[PBE0-D3(BJ)//ωB97X-D3(BJ)] the gas-phase dissociative ionization e⁻ + PCl2Br → PCl2⁺ + Br + 2 e⁻ (remark: not checked against measurements): thermochemical threshold energy at 0 K = 11.31 eV
[r2SCAN] a-InGaZnO (In:Ga:Zn = 10:1:1), 10 O atoms (those within 4 Å of the defect) at an O vacancy (charge +2; the missing O was bonded to 4 In; nearest metals In at 2.1 Å, In at 2.4 Å, In at 2.6 Å, In at 2.6 Å and Zn at 3.4 Å) (remark: not checked against measurements; a learned potential made the glass; without the cell's charged background, about 0.2 eV higher per unit of positive charge): mean initial-state O 1s binding-energy shift (relative to the same atoms without the defect) = 0.27 eV
[DLPNO-CCSD(T)/CBS//B3LYP-D4 plus ωB97M-V/SMD solvation] H3O⁺-promoted hydrolysis of the Si–N bond of the Si3N4 model cluster Si(OH)3-NH2 in water, 1 M etchant, 3 more waters treated explicitly, associative channel (remark: this method missed its lab check; the change with temperature is unreliable; ωB97M-V's Si-N barriers are far below those from measured etch rates): log10 of the Eyring rate per bond in s⁻¹ (80 °C, 1 mol/L of etchant) = 7.9, log10 of the Eyring rate per bond in s⁻¹ (160 °C, 1 mol/L of etchant) = 7.2
[r2SCAN+rVV10] P21/c monoclinic phase of Hf0.5Zr0.5O2 with Ca dopants at 6.25% of cation sites and charge-neutralizing O vacancies at 3.12% of sites, in-plane lattice fixed to the polar phase's (001) plane at -2% biaxial strain, most stable orientation of this phase, one Hf15Zr15Ca2O62 special quasirandom structure: density = 7.841 g/cm³, effective polar phonon frequency = 360 cm-1
[r2SCAN+rVV10] bare C54-phase TiSi2(001), reaction Si(nPr)(OMe)3 → C6H15O3Si* + H* (by C-H scission; Si(nPr)(OMe)3 = trimethoxy(propyl)silane), A = 1.57 nm² per cell (remark: the slab has a lower form): C-H distance at the transition state (a bond that the reaction breaks) = 1.72 Å, lower bound on the transition state's imaginary frequency = 713 cm-1
[DD-PBE0] (O2)_i in low-density a-InGaZnO4 (ρ = 4.75 g cm⁻³), at a void-edge site hosting molecular O2 (S = 1) at q = 0, neither O coordinated to a metal (remark: a learned potential made the glass; not checked against measurements, and a related check on crystals missed; one site in one model; includes a lasting rearrangement of the glass): transition level below conduction band (0/-2) = 0.72 eV, transition level below conduction band (-1/-2) = 0.46 eV
[PBEsol] scandium-doped wurtzite AlN (8.33% of cation sites), (0001) film, +1% biaxial strain, one Al44Sc4N48 SQS (remark: not checked against measurements): static permittivity perpendicular to c (at fixed strain) = 8.86, static permittivity along c (at fixed strain) = 11.04
[r2SCAN] interstitial O at the coincidence interface of B20 CoSi(001) with O-terminated α-quartz SiO2(0001), 1 solute per 1.54 nm², 8:7 surface unit cell match, twist angle 0°, SiO2 strain 2.9% and 1.8% (remark: not checked against measurements; an idealized interface, with no sites tried inside the SiO2; the partner has distorted; may not be fully relaxed; the host has moments that may be an artifact; the interface was relaxed in a higher electronic state): segregation energy from an interstitial site in bulk CoSi (negative if bound) (most stable site) = -4.14 eV
[HSE06 (relaxed in HSE06)] interstitial O in amorphous In-Ga-Zn oxide (In:Ga:Zn = 1:1:4), at a site where it rests at charge 0 as a peroxide ion, with O bonded to Zn at 1.94 Å, Zn at 2.02 Å, Zn at 2.26 Å, and O bonded to In at 2.11 Å, In at 2.19 Å, Fermi level at the conduction band minimum, against ½O2 (remark: a learned potential made the glass; not checked against measurements, and a related check on crystals missed; one site in one model): formation energy (charge 0) = 0.67 eV, formation energy (charge -1) = 0.52 eV, formation energy (charge -2) = -0.97 eV
[r2SCAN+rVV10] H2O on an initially clean (110) surface of GaP, 0.80 intact molecules per nm²: net Bader charge on the adsorbate = 0.00 e, vacuum level shift on adsorption = -0.14 eV
[ωB97M-V//ωB97X-D3(BJ)] the gas-phase ion-pair formation e⁻ + SiCl(NH2) → SiCl⁺ + NH2⁻ + e⁻ (remark: not checked against measurements): thermochemical threshold energy at 0 K = 11.02 eV
[transition-state theory on rev-vdW-DF2//r2SCAN+rVV10] clean Mo(110), reaction HfCl4 → HfCl3* + Cl* at a full inhibitor layer of pyridine (bound by pyridine → C5H4N* + ½ H2; 4.6 per nm²), less one molecule per cell,, cell footprint 1.54 nm², gas pressure set to 10 Pa (remark: not checked against measurements; an unconfirmed saddle; the inhibitors move aside, over an unknown barrier; the product can fall back, so it assumes a further step that takes 1 s; with estimated vibrations): log10 of the net rate per site in s⁻¹, ignoring competing reactions (150 °C) = -4.9, log10 of the net rate per site in s⁻¹, ignoring competing reactions (250 °C) = -6.3, log10 of the net rate per site in s⁻¹, ignoring competing reactions (350 °C) = -7.4
[transition-state theory on HSE06-D3(BJ)//r2SCAN+rVV10 (no better than guessing on published processes)] Si0.5Ge0.5(100)-(2×1), with one H on each dimer atom versus amorphous Al2O3 with 7.2 OH per nm², initial uptake of SiH2Cl2 with no inhibitor, precursor at 10 Pa (remark: r2SCAN+rVV10 missed its lab check on sticking probabilities; first steps on ideal surfaces, not a film's selectivity; one patch of a glass that a learned potential made; the limits are for a further step that takes 1 s or no time; the slab has a lower form; this approach missed its lab check on selectivity; uptake on Al2O3 may be too high): lower limit of log10 of the uptake rate on H-terminated SiGe over that on Al2O3 (400 °C) = -13.2, lower limit of log10 of the uptake rate on H-terminated SiGe over that on Al2O3 (500 °C) = -11.9, lower limit of log10 of the uptake rate on H-terminated SiGe over that on Al2O3 (600 °C) = -10.8, upper limit of log10 of the uptake rate on H-terminated SiGe over that on Al2O3 (400 °C) = -10.9, upper limit of log10 of the uptake rate on H-terminated SiGe over that on Al2O3 (500 °C) = -9.9, upper limit of log10 of the uptake rate on H-terminated SiGe over that on Al2O3 (600 °C) = -9.0
[HSE06] Ni atom adsorbed on the surface of a freestanding 1T-PtS2 monolayer (remark: the same atoms are lower as another defect; such sites, shapes and spins missed their lab check): net spin moment (charge +2) = 2 μB, distance from the Ni atom to its nearest neighbour, S (charge +2) = 2.32 Å, height of the Ni atom above the sheet's outer atomic plane (charge +2) = 1.28 Å, Bader charge of the Ni atom (charge +2) = 0.96 e, net spin moment (charge +1) = 1 μB, distance from the Ni atom to its nearest neighbour, S (charge +1) = 2.35 Å
[r2SCAN with spin–orbit coupling] B19 MoRh, r²SCAN meta-GGA geometry, axes labelled c, a, b from longest to shortest (remark: the lattice has imaginary phonons at 295 K in one or more functionals): ballistic conductance per area (across the (111) plane) = 1.24 ×10¹⁵ S/m²
[scalar-relativistic r2SCAN] free pair of neutral gallium and lutetium atoms, gallium projectile, lutetium target at rest, energies in the laboratory system, classical scattering by the repulsive branch of the lowest state identified (remark: not checked against measurements): nuclear stopping cross section (at 140 eV) = 254 eV Å², nuclear stopping cross section (at 420 eV) = 483 eV Å², nuclear stopping cross section (at 1398 eV) = 918 eV Å², nuclear stopping cross section (at 4195 eV) = 1550 eV Å²
[PBEsol (partly with r2SCAN force constants) + T-matrix and Boltzmann transport] diamond-cubic germanium, substitutional Si atom, neutral, defect concentration 1 × 10²⁰ cm⁻³ (remark: the same calculation in r2SCAN missed its lab check; the host's gap nearly or wholly closes in this functional): lattice thermal conductivity at 200 K = 69.4 W/(m K), lattice thermal conductivity at 400 K = 33.3 W/(m K), lattice thermal conductivity at 600 K = 21.2 W/(m K)
[HSE06 on r2SCAN geometries] amorphous In-Ga-Zn oxide (In:Ga:Zn = 2:1:1), O atom (bonded to 1 Ga and 3 Zn at 1.89 to 2.04 Å), defect-free, quenched sample 4 (remark: such values missed their lab check; a learned potential made the glass): quadrupole coupling C_Q of ¹⁷O = -3.10 MHz
[HSE06-D3(BJ)//r2SCAN+rVV10] ZrF4 (β polymorph), (-111) surface, reaction Zr(C2H5)2* + 2 F* → Zr vacancy + ZrF2(C2H5)2(g) at a top Zr atom (originally bonded to 6 F), surface area of 1.80 nm² per cell (remark: not checked against measurements): desorption energy of the etch product = 2.23 eV
[r2SCAN+rVV10//rev-vdW-DF2] surface decomposition of AlH(CH3)Br* to Al(CH3)Br* + H* on the Al termination of Al3Ti(110) (remark: this method puts whole depositions too far uphill): reaction energy (each species adsorbed separately) = 0.00 eV
[rev-vdW-DF2] sublimation of Ga2Br6, molecular crystal in the P21/c structure, primitive cell of 2 formula units (remark: this method missed its lab check on differences between like compounds; probably too high, as the crystal has no thermal expansion or disorder; a very soft mode may overstate the entropy and pressure): sublimation entropy at 298 K and 1 bar = 206 J/(mol K)
[r2SCAN on HSE06 geometries] wurtzite gallium(III) nitride, antisite Ga on the N sublattice, charge -1, spin 1/2, about Cs symmetry, nucleus: N with 4 Ga at 1.91 to 1.98 Å, 3.27 Å from the atom with the most spin (remark: in a test radical the isotropic part was over 25% off the all-electron value): isotropic ¹⁴N hyperfine coupling a = 10.5 MHz, axial ¹⁴N hyperfine coupling b (A∥ = a + 2b) = 1.67 MHz
[r2SCAN ΔSCF on r2SCAN+rVV10 geometries] hydroxylated wurtzite ZnO(0001) with a bridging OH density of 5.6 × 10¹⁴ cm⁻², Cl atom (in BCl; bonded to B) of reacted BCl3 (split into BCl (on O) and 2 × Cl (on Zn)), surface coverage 0.92 nm⁻² (remark: not checked against measurements; the slab has an unscreened polarization field; other products may be lower): core-level Cl 2p3/2 binding-energy shift (relative to Cl bonded to B in gaseous BCl3) = -3.83 eV, initial-state part of the Cl 2p3/2 shift (relative to Cl bonded to B in gaseous BCl3) = -2.81 eV, final-state (screening) part of the Cl 2p3/2 shift (relative to Cl bonded to B in gaseous BCl3) = -1.02 eV
[r2SCAN] tungsten disilicide (space group I4/mmm), C11b structure, [001] tension at a constant hydrostatic pressure of 8 GPa, other stress components relaxed, stress and strain relative to the hydrostatic state (remark: past the first instability in r2SCAN): distance between the W-Si neighbours that the load stretches most (at 10% tensile strain) = 2.866 Å, distance between the W-Si neighbours that the load stretches most (at 12.5% tensile strain) = 2.944 Å, distance between the W-Si neighbours that the load stretches most (at 15% tensile strain) = 3.029 Å, distance between the W-Si neighbours that the load stretches most (at 17.5% tensile strain) = 3.111 Å, distance between the W-Si neighbours that the load stretches most (at 20% tensile strain) = 3.201 Å, distance between the W-Si neighbours that the load stretches most (at 22.5% tensile strain) = 3.284 Å